Task: estimate the LDA on r²SCAN+rVV10 geometries result for a shorted BaTiO3 FeCAP (P4mm phase, (001) orientation) with SrO-terminated SrRuO3(001) on both sides (17 cation planes thick, ending in TiO2, cubic perovskite SrRuO3 strained to fit the film, abrupt single-domain model, with Zr in place of all the outermost cations at its top interface, polarized away from the top interface) (remark: not checked against measurements; a band edge is near the Fermi level in r2SCAN+rVV10, so carriers may spill into the film).
Answer: out-of-plane electric field in the film (negative if it opposes the polarization) -1.6 MV/cm

Q: What does LDA on r²SCAN+rVV10 geometries give for a shorted capacitor of polar (Pca21) Hf0.5Zr0.5O2 (111) between Cu(111) electrodes (6 cation planes thick, ordered alloy, fcc Cu strained to fit the film, abrupt single-domain model, polarization counted from cubic fluorite) (remark: not checked against measurements; the electrode is strained by up to 5.7%)?
A: The out-of-plane electric field in the film (negative if it opposes the polarization) is -0.9 MV/cm.

Q: What does TASK on r²SCAN+rVV10 geometries give for a (100) slab of the tetragonal P42/nmc polymorph of Hf0.5Zr0.5O2 between short-circuited W(110) capacitor plates (8 cation planes thick, ordered alloy, clamped to the polar phase's lattice, pseudocubic indices, fourfold axis in the plane along the polar phase's long axis, bcc W strained to fit the film, abrupt single-domain model) (remark: not checked against measurements)?
A: The out-of-plane electric field in the film (magnitude) is 0.2 MV/cm.

Q: What does LDA on r²SCAN+rVV10 geometries give for a shorted PbTiO3 FeCAP (P4mm phase, (001) orientation) with SrO-terminated SrRuO3(001) on both sides (13 cation planes thick, ending in TiO2, cubic perovskite SrRuO3 strained to fit the film, abrupt single-domain model, polarity named as it started) (remark: not checked against measurements; the film lost most of its polarization as it relaxed; sensitive to spin; a band edge may be pinned at the Fermi level)?
A: The out-of-plane electric field in the film (negative if it opposes the polarization) is -2.0 MV/cm.